First-principles data

zinc-blende SiGe
functional: PW91
remark: doubtful: it includes the strain energy of another functional's geometry
energy difference ΔE with respect to the Pmma phase: 21.28 meV/atom